Simulation summary

| formula | symmetry | system | measured | method | remark | result |
|---|---|---|---|---|---|---|
| RbKMn$_{2}$Ga$_{4}$(PO$_{4}$)$_{6}$·4H$_{2}$O | C2 | $\mathrm{V_{Mn}}^{0}$ | - | r²SCAN+U | - | change of the net moment by a vacancy -7 μB |
| Ba$_{3}$Cu$_{2}$O$_{6}$ | I4/mmm | - | - | r2SCAN meta-GGA | - | bulk modulus 100 GPa |
| (101)-oriented GeHgIn$_{2}$N$_{4}$ surface | I-42m | - | - | r2SCAN meta-GGA | - | work function 4.80 eV |
| BaCo$_{2}$Ge$_{2}$ | I4/mmm | - | - | r2SCAN meta-GGA | - | density 6.58 g/cm³; energy above competing phases 51 meV/atom; cohesive energy 4.16 eV/atom; states at Fermi level 0.29 per eV per atom |
| CdCl$_{8}$Tl$_{2}$ | C2/m | - | - | HSE06 hybrid DFT | - | theoretical least direct gap 3.09 eV; theoretical band gap with spin-orbit coupling 3.05 eV |
| (100)-oriented perovskite GaO$_{3}$Pr surface | - | - | - | r²SCAN+rVV10 | about 0.7 eV less on a face of like energy; 4f levels left out | semilocal electron affinity 2.39 eV; semilocal ionisation energy 6.98 eV |
| spinel In$_{2}$MgSe$_{4}$ | - | - | - | r²SCAN+rVV10 | - | shear modulus 21 GPa; Young's modulus 57 GPa |
| CoNi$_{6}$Zr$_{2}$ | C2/m | - | - | r2SCAN meta-GGA | the magnetic order is undecided | net moment 0.25 μB per atom |
| PtU | Cmcm | - | saturation moment per atom 0.113 μB (CrB type) | r2SCAN meta-GGA | - | largest atomic moment 2.29 μB; magnetisation 0.00 T; size of the spin polarisation at Fermi level 0.00 %; lead of parallel spins over the best other order -13 meV per magnetic atom |
| HgMgSe$_{4}$Sn | I-4 | - | - | r²SCAN+rVV10 | - | shear modulus 16 GPa; Young's modulus 41 GPa |
| Eu7Er8TiTe16 | R-3m | - | - | r²SCAN+rVV10 | - | volume 30.0 Å³ per atom |
| MgNi$_{4}$O$_{8}$ | R-3m | - | - | r²SCAN+U, with HSE06's ε∞ | - | static permittivity 10.1 |